Computed values

rock salt AlN with Be on 18.8% of the cation sites and compensating vacancies on 6.25% of the N sites, stress-free, one quasi-random Al39Be9N45 cell / r2SCAN+rVV10 / Bader charge of Al (average) 2.53 e / Bader charge of Be (average) 1.74 e / Bader charge of N (average) -2.54 e
antipolar orthorhombic Pbca Hf<sub>0.5</sub>Zr<sub>0.5</sub>O<sub>2</sub> with cation fractions of 12.5% aluminum and 6.25% tungsten, fully relaxed, single Hf<sub>13</sub>Zr<sub>13</sub>Al<sub>4</sub>W<sub>2</sub>O<sub>64</sub> SQS / r2SCAN+rVV10 / Bader charge of Al (average) 2.59 e / Bader charge of Hf (average) 2.73 e / Bader charge of Zr (average) 2.68 e / Bader charge of W (average) 3.13 e / Bader charge of O (average) -1.36 e